Calculated properties

C<sub>4</sub>H<sub>6</sub>N<sub>4</sub>O<sub>8</sub> in P-1 was studied in r²SCAN+rVV10, where its conduction-band effective mass equals 13.00 m0.
LiOH in P4/nmm was studied in r²SCAN+rVV10, where its conduction-band effective mass equals 0.69 m0.